Formula, Symmetry, Functional, Average volume per atom [Å3/atom]
Ti3SnC2 MAX phase, P63/mmc, r²SCAN, 13.3
LiHF₂, R3̄m, GGA-PBE, 8.9